Simulation summary

Calculations on the band of the torsion of OH bonded to Si (one mode per cell) at the reacting site before the step O-Ru(C5H5)(CO)2* + H2O → O-Ru(OH)(CO)2* + CpH (earlier: RuCpEt(CO)2 binds at O-H and loses Et as C2H6) on α-cristobalite SiO2(101) with 4.9 single silanols per nm² (1.6 nm² cell) with PBEsol (remark: not checked against measurements; less sure, as it couples to atoms that were held) yield a per-cell infrared absorption intensity for light polarized normal to the surface of 1.5 km/mol.